DFT results

Ag<sub>3</sub>Pt (Pm-3m), ε<sub>biax</sub> = +1.5% in the (001) plane by PBEsol -> mean Fermi velocity ⟨v<sub>F</sub>⟩ 8.364 10⁵ m/s, ΔE vs. the undeformed cell 1.542 meV atom⁻¹, average in-plane stress (tensile positive) 1.263 GPa
PdCo<sub>3</sub> (Cmmm) by WC -> mean Fermi velocity ⟨v<sub>F</sub>⟩ 2.750 10⁵ m/s, spin polarization near E<sub>F</sub> -76.71 %, maximum atom-resolved spin moment 1.825 μB